First-principles data

According to ωB97X-D3(BJ), gaseous PH(NEtMe)2⁺ (doublet, cation of: bis(ethylmethylamino)phosphine) has a P-H distance (center to ligand) of 1.410 Å, a shortest P-N distance (center to ligand) of 1.618 Å, a longest P-N distance (center to ligand) of 1.670 Å, a smallest H-P-N angle of 101 degrees, a largest H-P-N angle of 107 degrees and a N-P-N angle of 114 degrees.
At the ωB97X-D3(BJ) level, Ru(tmm)(CO)2 + PH3 → RuH(PH2)(tmm)(CO)2 (oxidative addition, gas phase) (tmm: trimethylenemethane) (remark: a species has a lower, rearranged form; a species is a high-lying triplet, not what would really form) shows a P-H distance (broken bond, in the product) of 2.85 Å, a P-H Mayer bond order (broken bond, in the product) of 0.00, a Ru-P distance (new bond in the product) of 2.27 Å, a Ru-P Mayer bond order (new bond in the product) of 1.12, a Ru-H distance (new bond in the product) of 1.59 Å and a Ru-H Mayer bond order (new bond in the product) of 0.80.